When hexagonal MoTe2(0001) covered by Ge2As2Te5(0001) is calculated with r2SCAN+rVV10, the work of separation is 0.285 J/m^2, the minimum distance across the interface d_min is 3.82 Å and the interface dipole barrier is 0.00819 eV.
We ran r2SCAN+rVV10 on Fm-3m PbS(110) on I-42d SiO2(110), fit 2 and found that its work of separation is 1.33 J/m^2, its minimum distance across the interface d_min is 2.11 Å and its interface dipole barrier is -3.22 eV.
We ran an estimate of the branch point (r2SCAN+rVV10) on chalcopyrite BeGeAs2 and found that its charge neutrality level (CNL) measured from the top of the valence band is 0.00 eV.
When the LaYO3(001)/ErNiSb(110) heterointerface is calculated with r2SCAN+rVV10 with HSE06 band edges (remark: 4f levels left out), the valence-band edge of LaYO3 above that of ErNiSb is -2.86 eV and the conduction-band edge of LaYO3 above that of ErNiSb is 3.09 eV.